PBEsol on HSE06 geometries predicts that a Rh-on-Si substitution in 3C-silicon carbide (F-43m) (3C polytype, charge -1, spin 1, about Cs symmetry, nucleus: C with 4 Si at 1.88 to 1.90 Å, 4.76 Å from the atom with the most spin, mean of 4 alike, the higher in isotropic coupling's size of 2 such) (remark: the ground state is unsure) has an isotropic ¹³C hyperfine coupling a of 7.65 MHz, an axial ¹³C hyperfine coupling b (A∥ = a + 2b) of 0.35 MHz and a net spin on the atom (in its Voronoi cell) of 0.009 electrons.
DD-PBE0 on HSE06 geometries gives the C-S pair (C_O–S_O) in β-gallium oxide (C2/m) (charge +1, spin 1/2, on the O site with 3 Ga at a mean 1.91 Å and the O site with 3 Ga at a mean 1.91 Å, about C1 symmetry, nucleus: C with 1 S at 1.75 Å and 2 Ga at 1.94 to 2.02 Å, part of the defect and with the most spin) (remark: this charge is never the stable one) an isotropic ¹³C hyperfine coupling a of 81.8 MHz, an axial ¹³C hyperfine coupling b (A∥ = a + 2b) of 60.6 MHz and a net spin on the atom (in its Voronoi cell) of 0.659 electrons.
PBEsol on HSE06 geometries predicts that the C-Ge pair (C_N–Ge_Al) in w-aluminum nitride (charge +1, spin 1/2, about Cs symmetry, nucleus: C with 1 Ge at 1.89 Å and 3 Al at 1.97 to 2.10 Å, part of the defect and with the most spin) has an isotropic ¹³C hyperfine coupling a of 28.4 MHz, an axial ¹³C hyperfine coupling b (A∥ = a + 2b) of 45.5 MHz and a net spin on the atom (in its Voronoi cell) of 0.505 electrons.
HSE06 gives vanadium (V, which isn't a vacancy) on C's site in C (Fd-3m) (charge -1, spin 1, about Td symmetry, nucleus: C with 4 C at 1.49 to 1.56 Å, 2.57 Å from the atom with the most spin, mean of 12 alike) an isotropic ¹³C hyperfine coupling a of 17.6 MHz, an axial ¹³C hyperfine coupling b (A∥ = a + 2b) of 1.38 MHz, a net spin on the atom (in its Voronoi cell) of 0.017 electrons, a net s spin on the atom (in its PAW sphere) of 0.005 electrons and a net p spin on the atom (in its PAW sphere) of 0.008 electrons.
HSE06 predicts that the C-Si pair (C_B–Si_B) in c-boron nitride (charge +1, spin 1/2, about Cs symmetry, nucleus: C with 3 N at 1.45 Å, part of the defect and with the most spin) (remark: this charge is never the stable one) has an isotropic ¹³C hyperfine coupling a of 187 MHz, an axial ¹³C hyperfine coupling b (A∥ = a + 2b) of 79.8 MHz, a net spin on the atom (in its Voronoi cell) of 0.614 electrons, a net s spin on the atom (in its PAW sphere) of 0.039 electrons and a net p spin on the atom (in its PAW sphere) of 0.416 electrons.